First-principles data

YCoGa in Pnma (double counting: fixed, bands: pbesol, kelvin: 600) was studied in PBEsol+DMFT at 600 K with a fixed double counting, paramagnetic, where its calculated paramagnetic-phase band gap from dynamical mean-field theory equals 0.0 eV, its m*/m_band (DMFT) equals 1.32, its coefficient of the T-linear electronic heat capacity per formula unit in DMFT equals 8.2 mJ/(mol K²), its largest long-time local moment (z component, paramagnetic DMFT) equals 0.27 Bohr magnetons and its largest DMFT instantaneous local moment m_inst along the spin quantisation axis equals 1.47 Bohr magnetons.
orthorhombic VPd2 in Cmcm (double counting: fixed, bands: pbesol, kelvin: 600) was studied in PBEsol+DMFT at 600 K with a fixed double counting, paramagnetic, where its calculated paramagnetic-phase band gap from dynamical mean-field theory equals 0.0 eV, its m*/m_band (DMFT) equals 1.60, its coefficient of the T-linear electronic heat capacity per formula unit in DMFT equals 9.1 mJ/(mol K²), its largest long-time local moment (z component, paramagnetic DMFT) equals 0.80 Bohr magnetons and its largest DMFT instantaneous local moment m_inst along the spin quantisation axis equals 2.17 Bohr magnetons.